[r2SCAN+rVV10] Tl2GeSe2S (space group C2/m, #12): mean atomic volume = 28.2 Å³ per atom